First-principles data

When Eu2Ge6PdPt [#38] is calculated with HSE06 hybrid DFT, the calculated VBM–CBM gap is 0.00 eV.
We ran r2SCAN meta-GGA on Br6CsIn2Rb [#8] and found that its ε∞ (isotropic average) is 2.851 and its long-wavelength refractive index n∞ averaged over polarisation directions is 1.688.
We ran DFT (PBEsol) on AlIn3P2Sb2 [#8] and found that its vL (polycrystal) is 4.304 km/s, its S-wave velocity of the polycrystalline material is 2.337 km/s and its Debye temperature from elastic constants is 255.4 K.
When CuNiO2 [#12] (+0.5% (001) biaxial strain) is calculated with PET-OMat-S (machine-learned potential), the strain energy is 0.391 meV per atom and the direction-averaged in-plane stress σip (positive for tension) is 1.274 GPa.